## Li2CrPoO6 (space group R3)
r2SCAN results
calculated minimum direct band gap with spin-orbit coupling: 1.71 eV

## LaAg2BiS4 (space group P2/m)
r2SCAN results
calculated minimum direct band gap with spin-orbit coupling: 1.07 eV

## Sn2SiS4 (space group Cm)
r2SCAN+rVV10 results
calculated minimum direct band gap with spin-orbit coupling: 1.76 eV
experiment: Sn2SiS4 (monoclinic, P21/c): band gap = 2.0 eV

## CsRbHfO3 (space group Cmcm)
r2SCAN results
calculated minimum direct band gap with spin-orbit coupling: 4.02 eV